HSE run on Ag1 In1 Mn1 Te3 (P1, #1) finished: calculated width of the largest electronic gap close to EF = 1.278 eV, calculated HOMO-LUMO energy gap ΔEHL = 1.278 eV, largest local magnetic moment (spin contribution) = 4.575 Bohr magnetons
GGA-PBEsol run on Ba1 Co1 O8 Te2 (C2/m, #12), (100) facet, 8.5 Å thin film finished: electron affinity = 5.01 eV
r2SCAN+SOC run on Sc2 Si3 (Fdd2, #43), Zr(Sc) defect, 1 of 12 replaced finished: electronic density of states near the Fermi level (within about 0.4 eV) = 0.345 states/eV per atom
PBEsol+D3(BJ) run on zinc metasilicate (ZnSiO3) (R3m, #160), (11-20) facet, 11.0 Å thin film finished: valence band maximum below the vacuum level = 6.83 eV
r²SCAN run on Co1 Rh1 Ti1 Zn1 (F-43m, #216), (110) facet, 6.2 Å thin film finished: E_surf = 2.31 J/m²
r²SCAN run on WMoAl2 (P4mm) finished: electronic density of states near the Fermi level (within about 0.4 eV) = 0.479 states/eV per atom
r²SCAN run on Mg2HgZnS4 (P3m1), (11-20) surface, 6.0 Å film finished: valence band maximum below the vacuum level = 6.19 eV
PBEsol+D3(BJ)-ATM run on In1 Pt2 U2 (P4/mbm, #127) (remark: not the ground state) finished: formation energy from the elements = -0.30 eV atom⁻¹
r²SCAN run on As4 Cd1 Ga1 In1 Si1 (I-4, #82) finished: bulk modulus B = 67 GPa
HSE03 run on Ge6 Ta3 V7 (P-62m, #189) finished: electronic density of states near the Fermi level (within about 0.4 eV) = 0.464 states/eV per atom
GGA-PBEsol run on Be1 Cd3 Se4 (P-43m, #215) finished: formation energy from the elements = -0.58 eV atom⁻¹
SOGGA11 run on NiAs-type titanium(II) selenide, vanadium incorporated on the titanium sublattice, 1 of 18 replaced finished: substitutional energy = 1.11 eV
HSE run on Hg4 Se2 Te3 Zn1 (R3m, #160) (remark: doubtful: it includes the strain energy of another functional's geometry) finished: formation energy from the elements = -0.34 eV atom⁻¹
HSE run on Cd2 Se1 Te2 Zn1 (Cm, #8), (010) facet, 8.8 Å thin film finished: electron affinity = 3.60 eV
r2SCAN+rVV10 run on W3MoS5Te3 (Pm), neutral S vacancy (site 5 of 5), 24-atom cell finished: average outward breathing displacement of the defect's nearest neighbours = -0.017 Å, maximum displacement of a host atom from its unrelaxed position = 0.064 Å
r²SCAN run on In3Ga2AlP6 (Pm), neutral In vacancy (site 3 of 3), 24-atom cell (remark: doubtful) finished: net spin magnetization integrated over the cell = 0.985 Bohr magnetons
r²SCAN run on SrAsH (P21/m), neutral Sr vacancy, 48-atom cell finished: average outward breathing displacement of the defect's nearest neighbours = -0.377 Å, maximum displacement of a host atom from its unrelaxed position = 0.419 Å
r²SCAN run on PdSn (Pnma) finished: electronic density of states near the Fermi level (within about 0.2 eV) = 0.230 states/eV per atom
MACE-MPA-0+D3(BJ) (machine-learned potential) run on chalcopyrite AgAlS2 (I-42d), In substituting for Ag, 1 in 8 finished: substitutional energy = 0.76 eV
HSE run on La1 Pd6 Sc1 (P4/mmm, #123), In(Pd) defect (next to 8 Pd and 4 Sc), 1 of 24 replaced (remark: doubtful: it includes the strain energy of another functional's geometry) finished: substitutional energy = -0.78 eV
OFR2 run on Sc2PBi (P63/mmc), As substituting for Bi, 1 in 8 (remark: doubtful: it includes the strain energy of another functional's geometry) finished: substitutional energy = -1.14 eV
HSE run on Cr1 F6 Mg1 (P312, #149), (11-20) facet, 12.0 Å thin film finished: largest local magnetic moment (spin contribution) = 1.809 Bohr magnetons
HSE run on Pd3 Pt4 Ru1 (I4/mmm, #139), (100) facet, 9.7 Å thin film finished: calculated band gap = 0.00 eV
SCAN run on silver aluminum diselenide (AgAlSe2) (R-3m, #166), (11-20) facet, 7.4 Å thin film (remark: doubtful: it includes the strain energy of another functional's geometry) finished: E_surf = 0.21 J/m²
GGA-PBEsol run on Fe1 Pt3 Si4 Y2 (C222, #21) finished: electronic density of states near the Fermi level (within about 0.4 eV) = 0.451 states/eV per atom
PET-OMat-S (machine-learned potential) run on Al3 In3 P5 Sb1 (Pm, #6), Ga(In) defect (next to 4 P), 1 of 6 replaced finished: substitutional energy = -0.21 eV
HSE run on H6 Mg2 Sr1 (P4/mmm, #123), Au(Mg) defect, 1 of 8 replaced (remark: doubtful: it includes the strain energy of another functional's geometry) finished: substitutional energy = 2.94 eV
GGA-PBEsol run on Hf2 O8 Si1 Ti1 (I-4m2, #119), In(Si) defect, 1 of 4 replaced finished: substitutional energy = 7.65 eV
r²SCAN run on LaInSe2 (Pmc21) finished: atomic volume = 26.8 Å3/atom
r²SCAN run on Ga1 Mg14 Mn1 (P-6m2, #187) finished: electronic density of states near the Fermi level (within about 0.4 eV) = 0.386 states/eV per atom, DOS spin polarization near EF = -17.95 %, largest local magnetic moment (spin contribution) = 4.375 Bohr magnetons
HSE run on Mg3 S2 Se1 (Cc, #9), V(Mg)^{×} defect (site 2 of 3), 72 atoms per supercell finished: calculated width of the largest electronic gap close to EF = 2.811 eV, net spin magnetization integrated over the cell = 2 Bohr magnetons, largest local magnetic moment (spin contribution) = 0.546 Bohr magnetons
r²SCAN run on Al8 C8 Pb1 V15 (P3m1, #156) finished: electronic density of states near the Fermi level (within about 0.4 eV) = 0.535 states/eV per atom